Mo2O12P3 (P-1)
functional: r2SCAN+U
conduction-band effective mass at 18° from [1−10]: 13 m_e
electron effective mass at 20° from the c axis: 27 m_e
conduction-band effective mass at 14° from [11−1]: 35 m_e

Sc3Sn2 (P4/mbm)
functional: r2SCAN
ratio of absorption cross-section to particle volume for a small sphere suspended in water at wavelengths of 400 to 700 nm: 18 μm²/μm³
ratio of absorption cross-section to particle volume for a small sphere suspended in water at wavelengths of 700 to 1350 nm: 6.7 μm²/μm³

C16H12Ca3N2O16 (P-1)
functional: r2SCAN+rVV10 shifted to the HSE06 gap
n∞: 1.70
high-frequency dielectric constant: 2.88
refractive index at a wavelength of 589 nm: 1.73
long-wavelength birefringence: 0.273
birefringence at 589 nm: 0.304
Abbe number (νd): 27

Cu7S20Ti10 (Cm)
functional: r2SCAN
heat of formation: -1.24 eV/atom